Calculations on Ba5Sn3 in I4/mcm with r2SCAN meta-GGA yield a shear modulus of 15 GPa and a Young's modulus of 36 GPa.

With r2SCAN+U, we obtain for GdCuO3 in R-3c a shear modulus of 75 GPa and a Young's modulus of 198 GPa.

Calculations on Mg2AgAl in Cmcm with r2SCAN meta-GGA yield a formation energy of -0.1 eV per atom.

With the study of a defect (r2SCAN+rVV10, along one configuration coordinate), we obtain for a lithium-on-magnesium substitution (Li_Mg) in ordered MgTe0.5Se0.5 in R3m a defect's Huang-Rhys factor of 17.8 and a room-temperature width of the acceptor's emission band of 0.39 eV.

With HSE06 hybrid DFT, we obtain for LiGe3SbTe5 in R3m a calculated least direct gap of 1.18 eV and a calculated band gap with spin-orbit coupling of 0.73 eV.

Calculations on a neutral tantalum vacancy (V_Ta) in Ag3TaSe4 in P-43m with r2SCAN meta-GGA yield a change of the net moment by a vacancy of 1 μB.

Calculations on Ti4Nb3Al9 in P4/mmm with r2SCAN meta-GGA yield a formation energy of -0.4 eV per atom.

Calculations on SrAg6Ge2 in P4/mmm with r2SCAN meta-GGA yield a formation energy of -0.2 eV per atom.

With an optimally tuned hybrid (PBE-based, with a spin-orbit correction), we obtain for Nb2P4O15 in P21 a calculated excess of the least direct gap over the band gap, by the optimally tuned hybrid of 0.00 eV.

With r2SCAN meta-GGA, we obtain for Y3BBr3 in I4132 a net magnetic moment of 0.0 μB per atom.

With r2SCAN+U, we obtain for a neutral oxygen vacancy (V_O) in inverse spinel MgFe2O4 in P4122 (O-rich) a formation energy of 4.3 eV.

With r2SCAN meta-GGA, we obtain for Sm5Ga2Bi in I4/mcm a density of 8.01 g/cm³, an energy above competing phases of 3 meV/atom and a states at Fermi level of 0.75 per eV per atom.

With r2SCAN meta-GGA, we obtain for ordered Mg0.8Zn0.2O in I4/m a depth of the self-trapped hole's level of 1.22 eV and a hole self-trapping energy of 0.491 eV.

Calculations on NbRh in P4/mmm with r2SCAN meta-GGA yield a calculated band gap of 0.0 eV. In experiments on NbRh (P4/mmm), the band gap is 0 eV (L1_0, a metal, no gap).

Calculations on the scheelite-type SrMoO4 (001) surface in I41/a with r2SCAN+rVV10 yield a surface energy of 0.7 J/m².

Calculations on Sr2OTe in P4/nmm with r2SCAN meta-GGA yield a density of 4.24 g/cm³, an energy above competing phases of 254 meV/atom and a cohesive energy of 4.42 eV/atom.